First-principles data

When YCo2NiGa4 (space group #166) (ε_[0001] = -0.5%, uniaxial) is calculated with r2SCAN+rVV10, the density of states N(E) averaged over approximately EF ± 0.2 eV is 0.518 states/eV per atom, the strain energy is 0.174 meV per atom and the uniaxial stress σ (positive in tension) is -0.771 GPa.

We ran AM05+SOC on CoPt2Zn (space group #99) and found that its density of states N(E) averaged over approximately EF ± 0.2 eV is 0.782 states/eV per atom, its largest single-site spin moment (m_max) is 1.538 Bohr magnetons and its highest atom-resolved orbital moment mL in absolute value is 0.068 Bohr magnetons.

When CeFeO3 (space group #167) is calculated with PBEsol+SOC (remark: doubtful), the density of states N(E) averaged over approximately EF ± 0.2 eV is 1.428 states/eV per atom, the largest single-site spin moment (m_max) is 2.227 Bohr magnetons and the highest atom-resolved orbital moment mL in absolute value is 0.460 Bohr magnetons.

When InGaSSe2 (space group #156) is calculated with r2SCAN, the density of states N(E) averaged over approximately EF ± 0.2 eV is 0.115 states/eV per atom.

When HfPd2In (space group #123) (uniaxial strain ∥ [100]: +1.5%, transverse dimensions constant) is calculated with r2SCAN, the density of states N(E) averaged over approximately EF ± 0.2 eV is 0.466 states/eV per atom, the mean magnitude of the group velocity on the Fermi surface is 4.339 10⁵ m/s, the strain energy is 2.255 meV per atom and the uniaxial stress σ (positive in tension) is 2.609 GPa.

We ran AM05 on Ni5GaP (space group #123) and found that its density of states N(E) averaged over approximately EF ± 0.2 eV is 0.191 states/eV per atom.

We ran HISS on NiCo4Ge2 (space group #166) ((0001) biaxial strain, ε = +1.5%) and found that its density of states N(E) averaged over approximately EF ± 0.2 eV is 0.292 states/eV per atom, its spin polarization near the Fermi level is -19.84 % and its largest single-site spin moment (m_max) is 1.870 Bohr magnetons.

When CaMgFeGa2 (space group #123) is calculated with PBEsol (remark: not the ground state; doubtful), the density of states N(E) averaged over approximately EF ± 0.2 eV is 0.511 states/eV per atom.

When In5CN4 (space group #87) ((110) biaxial strain, ε = +0.75%) is calculated with r2SCAN, the density of states N(E) averaged over approximately EF ± 0.2 eV is 0.469 states/eV per atom, the strain energy is 1.279 meV per atom and the avg. in-plane stress (+ = tension) is 2.261 GPa.

We ran r2SCAN on gadolinium trihydride (space group #194) (under biaxial strain of +2% in the (0001) plane, other dimensions fixed) and found that its density of states N(E) averaged over approximately EF ± 0.2 eV is 0.020 states/eV per atom, its largest single-site spin moment (m_max) is 6.773 Bohr magnetons, its strain energy is 5.451 meV per atom and its avg. in-plane stress (+ = tension) is 4.598 GPa.

We ran WC on AlB2-type tantalum diboride (space group #191) and found that its density of states N(E) averaged over approximately EF ± 0.2 eV is 0.336 states/eV per atom and its mean magnitude of the group velocity on the Fermi surface is 8.735 10⁵ m/s.

We ran r2SCAN on RuNiPtAl (space group F-43m) and found that its density of states N(E) averaged over approximately EF ± 0.2 eV is 1.459 states/eV per atom and its mean magnitude of the group velocity on the Fermi surface is 1.592 10⁵ m/s.

We ran TPSS on Sb4SSe5 (space group #12) ((001) biaxial strain, ε = -1.2%) and found that its density of states N(E) averaged over approximately EF ± 0.2 eV is 0.141 states/eV per atom.

We ran BEEF-vdW on RhCo2 (space group Fd-3m) and found that its density of states N(E) averaged over approximately EF ± 0.2 eV is 1.181 states/eV per atom, its spin polarization near the Fermi level is -80.33 %, its GH is 86.41 GPa, its E_Hill is 226.7 GPa, its elastic constant C11 is 303.4 GPa and its elastic constant C12 is 149.1 GPa.

When LaO2 (space group #141) is calculated with r2SCAN (remark: doubtful: a missing or small moment may come from starting with too little spin, or none), the density of states N(E) averaged over approximately EF ± 0.2 eV is 1.433 states/eV per atom and the total energy with respect to the C2/m structure is 566.4 meV per atom.

When Ti2Zr2CN3 (space group R-3m) (on the lattice of Hf2Zr2CN3) is calculated with vdW-DF-cx, the density of states N(E) averaged over approximately EF ± 0.2 eV is 0.383 states/eV per atom.